Simulation summary

Q: What does r²SCAN give for the I3 (T2) stacking fault on (0001) in Si (space group P63/mmc) (remark: not checked against measurements)?
A: The planar fault energy is -84.1 mJ/m² and the unrelaxed fault energy is -79.3 mJ/m².

Q: What does LDA on r²SCAN geometries give for the intrinsic-type stacking fault on the (111) plane of Ag (space group Fm-3m, no. 225) (2% biaxial compressive strain in the plane) (remark: not checked against measurements)?
A: The planar fault energy is 21.8 mJ/m².

Q: What does LDA on r²SCAN geometries give for the (0001) I3 (T2) stacking fault in BeO (space group P63mc, no. 186) (remark: not checked against measurements)?
A: The planar fault energy is 61.9 mJ/m².

Task: estimate the r²SCAN result for the shifted antiphase boundary (APB) on the (110) plane of CdSe (space group F-43m, no. 216) (after shear displacement parallel to the boundary plane, starting from the ideal structure) (remark: not checked against measurements).
Answer: planar fault energy 305 mJ/m²

Task: estimate the HSE06 on r²SCAN geometries result for the intrinsic-type stacking fault on the (111) plane of ZnTe (space group F-43m, no. 216) (stretched by 3% perpendicular to the plane, with the work term for that constant stress included) (remark: not checked against measurements).
Answer: planar fault energy 12.4 mJ/m²

Task: estimate the LDA on r²SCAN geometries result for the coherent twin boundary with (111) as the twin plane in Cu3Au (space group Pm-3m, no. 221) (remark: not checked against measurements).
Answer: planar fault energy 39.5 mJ/m²

Task: estimate the r²SCAN result for the extrinsic stacking fault on (111) in AlN (space group F-43m) (remark: not checked against measurements).
Answer: planar fault energy -168 mJ/m² and unrelaxed fault energy -160 mJ/m²

Task: estimate the PBEsol on r²SCAN geometries result for the I1-type BSF on (0001) in ZnO (space group P63mc, no. 186) (at a hole carrier density n_h of 10×10^20 cm^-3) (remark: not checked against measurements).
Answer: planar fault energy 26.5 mJ/m²

Q: What does PBEsol on r²SCAN geometries give for the intrinsic stacking fault on (111) in a random zinc-blende Ga0.833In0.167As alloy (without segregation) (remark: the same calculation in r2SCAN missed its lab check)?
A: The fault energy per unit area is 42.8 mJ/m².

Task: estimate the LDA on r²SCAN geometries result for the intrinsic-type stacking fault on the (111) plane of Pd (space group Fm-3m, no. 225) (2% biaxial compressive strain in the plane) (remark: not checked against measurements).
Answer: planar fault energy 151 mJ/m²

Task: estimate the r²SCAN result for the (0001) 1SSF(4,2) in SiC (space group P63mc, no. 186) (6H stacking, Zhdanov sequence taken in the direction of the Si face, hole density of 10×10²⁰ /cm³ in the valence band) (remark: not checked against measurements).
Answer: planar fault energy 1.8 mJ/m²

Q: What does r²SCAN give for the I1 stacking fault on (0001) in Re (space group P63/mmc) (remark: not checked against measurements)?
A: The planar fault energy is 44.3 mJ/m² and the unrelaxed fault energy is 54.5 mJ/m².

Q: What does LDA on r²SCAN geometries give for the (0001) stacking fault in TaSi2 (space group P6222, no. 180) (rigid-body shift (1/6)[2-1-10]) (remark: the same calculation in r2SCAN missed its lab check)?
A: The planar fault energy is 364 mJ/m².

Q: What does PBEsol on r²SCAN geometries give for the APB on (110) in GaSb (space group F-43m, no. 216) (electron concentration 2×10²⁰ cm⁻³) (remark: not checked against measurements)?
A: The planar fault energy is 170 mJ/m².

Task: estimate the RPBE on r²SCAN geometries result for the coherent twin boundary on (111) in Ir (space group Fm-3m) (under 2% compressive biaxial strain in the plane) (remark: not checked against measurements).
Answer: planar fault energy 174 mJ/m²

Q: What does LDA on r²SCAN geometries give for the APB on (111) in Cu3Pt (space group Pm-3m, no. 221) (rigid-body shift (1/2)[1-10]) (remark: the same calculation in r2SCAN missed its lab check)?
A: The planar fault energy is 59.6 mJ/m².